{"compound": "Fe2Y", "space_group": "P6_3/mmc", "system": "biaxial ε∥ = +2.25%, (0001) plane", "method": "DFT-PBEsol", "lattice parameter a [angstrom]": 5.174, "lattice constant c [angstrom]": 8.076, "ρ [g/cm³]": 7.116, "avg. NN distance rNN [angstrom]": 2.640, "minimum first-shell coordination distance d_min of Y [angstrom]": 2.930, "longest Y bond length in the first coordination shell [angstrom]": 3.141}